Simulation summary

With rev-vdW-DF2, we obtain for Mo(PhEt)2 adsorbed on Mo(111) (PhEt: ethylbenzene) (remark: some starts fell apart, so it may be short-lived) a d_min(Mo_ads-Mo_surf) of 2.68 Å, a shortest C-Mo distance (adsorbate C, surface Mo) of 2.42 Å, a shortest H-Mo distance (adsorbate H, surface Mo) of 1.94 Å, a maximum C-C bond length within the adsorbate of 1.52 Å, a longest Mo–C bond in the adsorbed species of 2.32 Å and a carbon–hydrogen bond length in the adsorbate of 1.21 Å.